Simulation summary

Within DFT (r2SCAN), orthorhombic Ca₃Rh₃Zn [Cmcm] is found to have a density of states at the Fermi level of 0.38 per eV per atom.

orthorhombic Y₂ZrPd₃Al₃ [Amm2] was studied in DFT (r2SCAN), where its position of the reflectivity dip equals 690 nm and its reflectance at the local minimum of the reflection spectrum equals 52 %.

Within DFT (r2SCAN), the 119Sn Mössbauer spectrum of rhombohedral LaMg₂Pd₂Sn₂ [R-3m] is found to have a Sn isomer shift relative to CaSnO₃ or SnO₂ of 1.79 mm/s, a quadrupole splitting ΔEQ of Sn of -0.13 mm/s, a Vzz(Sn) of 1.55 ×10²¹ V/m² and an EFG asymmetry parameter η at the Sn site of 0.00.

Within DFT (r2SCAN), monoclinic KCu₃Se₂ [C2/m] is found to have a Cu–Se nearest-neighbor distance of 2.38 angstrom and a K–Se nearest-neighbor distance of 3.32 angstrom.

Within DFT (r2SCAN), Ti2O(PO4)2 [P-1] is found to have a K0 of 28 GPa.

monoclinic Sr₆CuRu₂O₁₂ [C2/m] was studied in r2SCAN+U, where its average Sr Bader charge equals 1.60 e, its average Cu Bader charge equals 1.25 e, its average Ru Bader charge equals 2.07 e and its average O Bader charge equals -1.25 e.

Within DFT (r2SCAN), tetragonal TiNiCu [I4mm] is found to have an unscreened free-electron (Drude) plasma energy of 3.90 eV, a smallest eigenvalue of the unscreened plasma frequency tensor of 3.21 eV, a lowest bulk plasmon energy of 13.99 eV, an interband absorption edge of 0.44 eV, a fraction of incident sunlight absorbed by an opaque specimen of 48 % and a visible light transmission (VLT) through a 10 nm film of 18 %.

In experiments on AgIO3 (Pca21), the band gap is 3.4 eV (approximate value). Within r2SCAN+rVV10, β-AgIO₃ is found to have a computed direct gap Eg^dir of 2.23 eV and a computed band gap including spin-orbit coupling of 2.04 eV.

Within DFT (r2SCAN), orthorhombic SrAuZn₂Sn [Imm2] is found to have an average volume per atom of 22.4 Å³/atom.

tetragonal Sr₂MnRh₃Sb₄ [P-4m2] was studied in DFT (r2SCAN), where its density of states at the Fermi energy including spin-orbit interaction equals 0.52 per eV per atom.

orthorhombic ZrTaC [Pmmn] was studied in DFT (r2SCAN), where its L* equals 77, its redness (a*) equals 1, its yellowness (b*) equals 6 and its C* (CIELAB color) equals 6.

Within hybrid DFT (HSE06), triclinic Li₂UMoO₆ [P1] is found to have a computed direct gap Eg^dir of 1.63 eV.

monoclinic CsRbGeTeS₂ [C2/m] was studied in r2SCAN+rVV10, where its number of electrons in occupied 5p states per Cs atom equals 6.0, its DOS-weighted average of E − E_VBM over occupied Cs 5p states equals -8.00 eV, its number of electrons in occupied 4p states per Rb atom equals 6.0, its DOS-weighted average of E − E_VBM over occupied Rb 4p states equals -10.65 eV, its number of electrons in occupied 4s states per Ge atom equals 1.2 and its DOS-weighted average of E − E_VBM over occupied Ge 4s states equals -9.63 eV.

Within DFT (r2SCAN), V12IrGe3 [Pmmm] is found to have a reflectance at 450 nm of 59 %, a reflectance at 550 nm of 63 %, a reflectance at 633 nm of 63 % and a reflectance at 650 nm of 64 %.

Within DFT (r2SCAN), monoclinic La₃MgPt [C2/m] is found to have an unscreened free-electron (Drude) plasma energy of 2.44 eV, a smallest eigenvalue of the unscreened plasma frequency tensor of 2.28 eV, a lowest bulk plasmon energy of 11.08 eV, a localized surface plasmon resonance quality factor −ε1/ε2 at 633 nm of 0.61, a fraction of incident sunlight absorbed by an opaque specimen of 37 % and a visible light transmission (VLT) through a 10 nm film of 30 %.

monoclinic Mn₂Pd₃O₈ [C2/m] was studied in r2SCAN + SOC, where its magnetocrystalline anisotropy energy per unit volume equals 0.24 MJ/m³ and its magnetocrystalline energy equals 0.12 meV per magnetic atom.

Within DFT (r2SCAN), triclinic MgSb₂O₂(PO₄)₂ [P1] is found to have an elastic stiffness C45 of 1.3 GPa, an elastic stiffness C46 of 9.2 GPa and an elastic stiffness C56 of 12.5 GPa.

Within DFT (r2SCAN), orthorhombic Cu₂O [Imma] is found to have an ε1 at 633 nm of 9.2 and an imaginary part of the dielectric constant at a wavelength of 633 nm of 4.0.

Within DFT (r2SCAN), tetragonal La₅Pt₄AuAl₁₅ [I4mm] is found to have an Im ε_inter at ħω = 3 eV of 13 and an Im ε_inter at ħω = 5 eV of 9.2.

Within r2SCAN+U, monoclinic Fe₃B₇O₁₄ [Cc] is found to have a total magnetic moment per atom of 0.12 Bohr magnetons per atom.

Within r2SCAN+rVV10, tetragonal EuSnP [P4/nmm] is found to have an Im ε_inter at ħω = 3 eV of 9.1 and an Im ε_inter at ħω = 5 eV of 11.

Within DFT (r2SCAN), monoclinic SrLa₅F₁₇ [Cm] is found to have an average volume per atom of 14.3 Å³/atom.

Within r2SCAN+rVV10, the 121Sb Mössbauer spectrum of monoclinic La₆Sb₃As₂P [C2/m] is found to have a mean IS (vs. InSb) of 1.00 mm/s.

Within r2SCAN+rVV10, monoclinic Cs₃Sr₂PaSe₆ [C2/m] is found to have a DOS-weighted average of E − E_VBM over occupied Se 4p states of -1.00 eV.